Computed values

## Li2CeN2(10-11) (space group P-3m1), 5.4 Å thick layer
DFT-r2SCAN results
ionization energy: 3.4 eV

## MnC2O6 (space group R-3), 2D sheet, N = 4 layers
rVV10 results
ionization energy: 7.7 eV

## W2Mo3S10 (space group Cm), sheet, 1 layer
r2SCAN+D3(BJ) results
ionization energy: 6.1 eV

## TlCuS (space group P4/nmm), 2D sheet, 1 ML
HSEsol results
ionization energy: 3.7 eV

## CaBi2O4(010) (space group Fdd2), 14.9 Å thick layer
DFT (LDA) results
ionization energy: 5.0 eV

## CsLiI2(100) (space group P4/nmm), 11.0 Å thick layer
r2SCAN+rVV10 results
ionization energy: 6.1 eV

## Cd2HgS3(010) (space group Cmc21), 3.6 Å thick layer
DFT-PBEsol results
ionization energy: 5.6 eV

## LaAuS2(001) (space group Pmma), 5.8 Å thick layer
DFT-r2SCAN results
ionization energy: 4.4 eV

## Pb2SeTe(110) (space group I41/amd), 8.9 Å thick layer
DFT-HSE06 results
ionization energy: 5.1 eV

## Cs3Cl2Br (space group P-3m1), (11-20) surface, 9.9 Å film
HSE06@PBE results
ionization energy: 6.1 eV

## HfZr3S8 (space group R-3m), sheet, 1 layer
rVV10 results
ionization energy: 6.5 eV

## Na2HgF4(001) (space group C2/m), 5.1 Å thick layer
vdW-DF3-opt2 results
ionization energy: 6.7 eV

## TlHfSe2Cl (space group P21/m), (001) surface, 8.5 Å film
DFT-HSE06 results
ionization energy: 6.2 eV

## gallium tantalate(110) (space group C2/m), 10.8 Å thick layer
DFT-r2SCAN results
ionization energy: 7.3 eV

## RbNa5As2(010) (space group Immm), 13.4 Å thick layer
DFT-r2SCAN results
ionization energy: 2.6 eV

## Al6P5Sb(100) (space group C2), 5.9 Å thick layer
DFT-r2SCAN results
ionization energy: 5.4 eV

## PtSnV2Se8 (space group C2/m), sheet, 1 layer
HSE06+D3(BJ) results
ionization energy: 6.0 eV

## CsVSSe2 (space group P-1), (010) surface, 6.6 Å film
DFT-r2SCAN results
ionization energy: 4.2 eV

## RbMgSbBr6(11-20) (space group P312), 10.6 Å thick layer
DFT-HSE06 results
ionization energy: 7.2 eV

## InAl3N2As2(11-20) (space group P3m1), 7.3 Å thick layer
DFT-r2SCAN results
ionization energy: 5.2 eV

## Fr2RbSb(0001) (space group P63/mmc), 6.0 Å thick layer
HISS results
remark: doubtful: this k-mesh is coarse for a metal
ionization energy: 2.1 eV

## Y2Sc2AlN5(100) (space group C2/m), 18.8 Å thick layer
r2SCAN+SOC results
ionization energy: 2.8 eV

## AgTaO3 (space group P4/mbm), (101) surface, 9.6 Å film
HSEsol results
ionization energy: 7.2 eV

## alpha-osmium tetraphosphide(010) (space group P21/c), 9.3 Å thick layer
r2SCAN+SOC results
ionization energy: 5.6 eV